Computed values

compound; symmetry; case; method; remark; result
ZrO2 (zirconium(IV) oxide); P21/c, monoclinic; interstitial C (C_i) diffusion, monoclinic, 4+ charge state; HSE06 hybrid DFT; -; migration energy along [0 0 1] 0.89 eV
SnO (tin(II) oxide); -; interstitial C (C_i) diffusion, tetragonal, 2- charge state; RPA+ on r2SCAN's orbitals; "In r2SCAN a form with the displaced host atom further from the guest, or the host further rearranged, lies up to 0.8 eV below the lowest compact form; this method missed its lab check"; barrier height for (0 0 1) in-plane migration 1.41 eV